formula	space group	system	theory	result
DyICl2	Cmcm	temperature: 300	r2SCAN+rVV10	largest principal value of the r2SCAN BTE lattice thermal conductivity tensor at room temperature 3.66 W/m·K; direction-averaged phonon thermal conductivity of the isotopically pure crystal at room temperature from the Boltzmann transport equation with r2SCAN 2.05 W/m·K; 4-phonon to total scattering rate ratio for heat-carrying modes (phonon BTE, r2SCAN, 300 K) 6.5 %; phonon MFP at 50% of cumulative κL at room temperature from the Boltzmann transport equation with r2SCAN 17.9 nm; lattice thermal conductivity along the a axis at room temperature from the Boltzmann transport equation with r2SCAN 3.66 W/m·K; BTE-calculated b-direction phonon thermal conductivity κph at room temperature in r2SCAN 0.67 W/m·K
Ta₂LaSrO₃N₃	P1, triclinic	-	r²SCAN	largest principal value of the r2SCAN BTE lattice thermal conductivity tensor at room temperature 2.96 W/m·K
Hf(CN₂)₂ (hafnium carbodiimide)	Pbcn, orthorhombic	-	r²SCAN	largest principal value of the r2SCAN BTE lattice thermal conductivity tensor at room temperature 2.76 W/m·K; r2SCAN isotope effect P = (κ_pure − κ_nat)/κ_nat on the lattice thermal conductivity at room temperature 0.29 %
Cu₂BaGeSe₄	P3₁21, trigonal	-	r²SCAN	largest principal value of the r2SCAN BTE lattice thermal conductivity tensor at room temperature 1.43 W/m·K
ULu₂O₆	Immm, orthorhombic	-	r²SCAN	largest principal value of the r2SCAN BTE lattice thermal conductivity tensor at room temperature 8.48 W/m·K
Mg2Cd3TeS4	I-4m2	-	r2SCAN+rVV10	largest principal value of the r2SCAN BTE lattice thermal conductivity tensor at room temperature 5.04 W/m·K
BaSe₂S	P2₁, monoclinic	temperature: 300	r²SCAN	largest principal value of the r2SCAN BTE lattice thermal conductivity tensor at room temperature 1.32 W/m·K; direction-averaged phonon thermal conductivity of the isotopically pure crystal at room temperature from the Boltzmann transport equation with r2SCAN 1.28 W/m·K; 4-phonon to total scattering rate ratio for heat-carrying modes (phonon BTE, r2SCAN, 300 K) 7.3 %; phonon MFP at 50% of cumulative κL at room temperature from the Boltzmann transport equation with r2SCAN 20.7 nm; lattice thermal conductivity along the a axis at room temperature from the Boltzmann transport equation with r2SCAN 1.32 W/m·K; BTE-calculated b-direction phonon thermal conductivity κph at room temperature in r2SCAN 1.30 W/m·K
SrTe₂	I4/mcm, tetragonal	-	r²SCAN	largest principal value of the r2SCAN BTE lattice thermal conductivity tensor at room temperature 1.78 W/m·K; r2SCAN isotope effect P = (κ_pure − κ_nat)/κ_nat on the lattice thermal conductivity at room temperature 0.96 %
Cu₃TaTe₄ (copper tantalum telluride)	P-43m, cubic	-	r²SCAN	largest principal value of the r2SCAN BTE lattice thermal conductivity tensor at room temperature 4.38 W/m·K
rock-salt CaO	Fm-3m	-	r²SCAN	largest principal value of the r2SCAN BTE lattice thermal conductivity tensor at room temperature 28.29 W/m·K
Sn₃GeTe₄	R3m, rhombohedral	-	r2SCAN+rVV10	largest principal value of the r2SCAN BTE lattice thermal conductivity tensor at room temperature 2.05 W/m·K
AlGa₃N₄	Pm, monoclinic	-	r²SCAN	largest principal value of the r2SCAN BTE lattice thermal conductivity tensor at room temperature 164.84 W/m·K; r2SCAN isotope effect P = (κ_pure − κ_nat)/κ_nat on the lattice thermal conductivity at room temperature 7.8 %
Cd₅SeS₄	R3m, rhombohedral	-	r²SCAN	largest principal value of the r2SCAN BTE lattice thermal conductivity tensor at room temperature 8.39 W/m·K
Ba2AsBr	R-3m	-	r²SCAN	largest principal value of the r2SCAN BTE lattice thermal conductivity tensor at room temperature 2.32 W/m·K; r2SCAN isotope effect P = (κ_pure − κ_nat)/κ_nat on the lattice thermal conductivity at room temperature 0.43 %
ZrCuKTe₃	P2₁/m, monoclinic	-	r²SCAN	largest principal value of the r2SCAN BTE lattice thermal conductivity tensor at room temperature 1.32 W/m·K
Li7NbO6	P1	temperature: 300	r²SCAN	largest principal value of the r2SCAN BTE lattice thermal conductivity tensor at room temperature 3.34 W/m·K; direction-averaged phonon thermal conductivity of the isotopically pure crystal at room temperature from the Boltzmann transport equation with r2SCAN 2.97 W/m·K; 4-phonon to total scattering rate ratio for heat-carrying modes (phonon BTE, r2SCAN, 300 K) 23.8 %; phonon MFP at 50% of cumulative κL at room temperature from the Boltzmann transport equation with r2SCAN 16.1 nm; lattice thermal conductivity along the a axis at room temperature from the Boltzmann transport equation with r2SCAN 3.09 W/m·K; BTE-calculated b-direction phonon thermal conductivity κph at room temperature in r2SCAN 2.94 W/m·K
AlNaSi₂O₆ jadeite	-	-	r²SCAN	largest principal value of the r2SCAN BTE lattice thermal conductivity tensor at room temperature 12.31 W/m·K
holmium aluminate perovskite	-	-	r²SCAN	largest principal value of the r2SCAN BTE lattice thermal conductivity tensor at room temperature 12.60 W/m·K
CuAu-ordered AgInSe2	P-4m2	-	r²SCAN	largest principal value of the r2SCAN BTE lattice thermal conductivity tensor at room temperature 1.32 W/m·K
BaGa₂GeSe₆ (BGGSe)	P1, triclinic	-	r²SCAN	largest principal value of the r2SCAN BTE lattice thermal conductivity tensor at room temperature 0.70 W/m·K
TaLaN₃	C2/m, monoclinic	temperature: 300, grain: 20	r²SCAN	largest principal value of the r2SCAN BTE lattice thermal conductivity tensor at room temperature 10.02 W/m·K; direction-averaged phonon thermal conductivity of the isotopically pure crystal at room temperature from the Boltzmann transport equation with r2SCAN 8.17 W/m·K; 4-phonon to total scattering rate ratio for heat-carrying modes (phonon BTE, r2SCAN, 300 K) 2.5 %; phonon MFP at 50% of cumulative κL at room temperature from the Boltzmann transport equation with r2SCAN 40.0 nm; lattice thermal conductivity along the a axis at room temperature from the Boltzmann transport equation with r2SCAN 6.65 W/m·K; BTE-calculated b-direction phonon thermal conductivity κph at room temperature in r2SCAN 10.02 W/m·K
TiCu₄Te₄	I-42m, tetragonal	-	r²SCAN	largest principal value of the r2SCAN BTE lattice thermal conductivity tensor at room temperature 3.98 W/m·K
β-GaSe	P63/mmc	-	r2SCAN+rVV10	largest principal value of the r2SCAN BTE lattice thermal conductivity tensor at room temperature 26.69 W/m·K
In₅P₃S₃	Cm, monoclinic	temperature: 300	r²SCAN	largest principal value of the r2SCAN BTE lattice thermal conductivity tensor at room temperature 10.38 W/m·K; direction-averaged phonon thermal conductivity of the isotopically pure crystal at room temperature from the Boltzmann transport equation with r2SCAN 9.59 W/m·K; 4-phonon to total scattering rate ratio for heat-carrying modes (phonon BTE, r2SCAN, 300 K) 10.4 %; phonon MFP at 50% of cumulative κL at room temperature from the Boltzmann transport equation with r2SCAN 234.0 nm; lattice thermal conductivity along the a axis at room temperature from the Boltzmann transport equation with r2SCAN 10.15 W/m·K; BTE-calculated b-direction phonon thermal conductivity κph at room temperature in r2SCAN 8.20 W/m·K
layered perovskite praseodymium titanate	-	-	r²SCAN	largest principal value of the r2SCAN BTE lattice thermal conductivity tensor at room temperature 3.23 W/m·K
ScCuS₂	P3m1, trigonal	-	r²SCAN	largest principal value of the r2SCAN BTE lattice thermal conductivity tensor at room temperature 4.83 W/m·K
KSi₃As₃	Pbam, orthorhombic	-	r²SCAN	largest principal value of the r2SCAN BTE lattice thermal conductivity tensor at room temperature 5.94 W/m·K; r2SCAN isotope effect P = (κ_pure − κ_nat)/κ_nat on the lattice thermal conductivity at room temperature 1.6 %
SnGa₄Sb₂Te	I-42m, tetragonal	-	r2SCAN+rVV10	largest principal value of the r2SCAN BTE lattice thermal conductivity tensor at room temperature 14.96 W/m·K
inverse perovskite SnCa₃O	-	-	r²SCAN	largest principal value of the r2SCAN BTE lattice thermal conductivity tensor at room temperature 6.98 W/m·K; κL/κL,bulk for a grain size of 50 nm (r2SCAN, 300 K) 66 %
NbCuO₃	C2/m, monoclinic	-	r²SCAN	largest principal value of the r2SCAN BTE lattice thermal conductivity tensor at room temperature 2.49 W/m·K; κL/κL,bulk for a grain size of 50 nm (r2SCAN, 300 K) 80 %
MgCaS₂	R-3m, rhombohedral	-	r2SCAN+rVV10	largest principal value of the r2SCAN BTE lattice thermal conductivity tensor at room temperature 12.04 W/m·K
LiLuTeS	P3m1	-	r2SCAN+rVV10	largest principal value of the r2SCAN BTE lattice thermal conductivity tensor at room temperature 12.44 W/m·K